First-principles data

transition-state theory on rev-vdW-DF2//r2SCAN+rVV10 run on Cl-covered Si(111), reaction H(g) + Cl* → HCl(g) (abstraction by a radical) at a surface Si atom, 1.15 nm² surface cell (remark: r2SCAN+rVV10 missed its lab check on barriers) finished: log10 of the reaction rate per free site in s⁻¹ from the gas at 1 Torr and 400 °C = 5.5